crystal, symmetry, system, expt., method, remark, result
La₂TiMoN₄, "P-6m2, no. 187", "substitutional carbon on the nitrogen site (next to 3 La, 1 N and 3 Ti), 1 in 16", -, DFT (PBEsol), -, lattice constant a 3.164 Å; lattice parameter c 11.68 Å; mean dopant-site bond length (CN = 7) 2.322 Å; atomic volume change ΔΩ/Ω0 0.637 %
CdO, Cmc21, under +1% of biaxial strain in the (11-20) plane, -, DFT (PBEsol), doubtful, lattice constant a 3.586 Å
corundum-type Ga₂O₃, -, -, "a = 4.979, c = 13.429 Å (α (corundum type), 297 K, X-ray diffraction), density 6.44 g/cm³ (alpha)", DFT (PBEsol), -, lattice constant a 5.006 Å; lattice parameter c 13.46 Å; D_calc 6.395 g/cm^3; average nearest-neighbor distance 1.932 Å; shortest interatomic distance 1.932 Å
Mo4SSe3Te4, P3m1, "Sb substituting for Te (site 4 of 4), 1 in 12", -, r²SCAN+rVV10, -, lattice constant a 3.408 Å; lattice parameter c 26.84 Å; mean dopant-site bond length (CN = 3) 2.757 Å; atomic volume change ΔΩ/Ω0 -0.542 %
SnGeTe2, Cm, -, -, DFT (r2SCAN), "doubtful: the cells may differ in a second way, such as a distortion that only some of them made, so their differences needn't come from the stated change", lattice constant a 7.478 Å; unit-cell parameter b 4.338 Å; lattice parameter c 8.035 Å
Cd2HgZnTe4, P3m1, "As substituting for Te (next to 3 Hg and 1 Zn), 1 in 16", -, DFT (r2SCAN), -, lattice constant a 4.517 Å; lattice parameter c 14.98 Å; mean dopant-site bond length (CN = 4) 2.539 Å; atomic volume change ΔΩ/Ω0 -1.662 %
Fe₂Co₃Cu₃, "P4mm, no. 99", -, -, DFT (PBEsol), -, lattice constant a 3.554 Å; lattice parameter c 6.953 Å
hexagonal La₂O₃, "P-3m1, no. 164", "substitutional fluorine on the oxygen site (4-fold site), 1 in 18", -, DFT (PBE), -, lattice constant a 3.953 Å; lattice parameter c 6.194 Å; mean dopant-site bond length (CN = 4) 2.514 Å; atomic volume change ΔΩ/Ω0 0.521 %
Zn2SnGeN4, Pc, -, -, DFT (r2SCAN), -, lattice constant a 5.339 Å; unit-cell parameter b 5.659 Å; lattice parameter c 8.466 Å; D_calc 6.319 g/cm^3; average nearest-neighbor distance 1.931 Å; β (conventional cell) 129.0 deg
CrCo₂, "I4/mmm, no. 139", -, -, DFT (PBEsol), -, lattice constant a 2.441 Å; lattice parameter c 10.32 Å; D_calc 9.172 g/cm^3; average nearest-neighbor distance 2.435 Å; shortest interatomic distance 2.435 Å
ordered Sn₀.₅Ge₀.₅O₂, "P2/c, no. 13", -, -, DFT (r2SCAN), -, lattice constant a 4.553 Å; unit-cell parameter b 5.516 Å; lattice parameter c 4.991 Å
SiO₂, "I4₁/amd, no. 141", -, SiO2 (hexagonal quartz-like): density 2.65 g/cm³, DFT (PBEsol), -, lattice constant a 3.501 Å; lattice parameter c 8.471 Å; D_calc 3.844 g/cm^3; average nearest-neighbor distance 1.766 Å; shortest interatomic distance 1.766 Å